Compound; Space group; Functional; Result
cubic cesium lead triiodide; -; r²SCAN + SOC; "VB spin splitting 0.00 meV; valence-band spin-splitting strength α_v 0.00 eV Å; CB split-off energy 1.63 eV; spin-orbit-induced spin splitting in the conduction band 0.00 meV; spin-splitting strength α in the conduction band 0.00 eV Å"
triclinic C13H11BF2N2O; P-1; r²SCAN + SOC; "VB spin splitting 0.00 meV; valence-band spin-splitting strength α_v 0.00 eV Å; spin-orbit-induced spin splitting in the conduction band 0.00 meV; spin-splitting strength α in the conduction band 0.00 eV Å"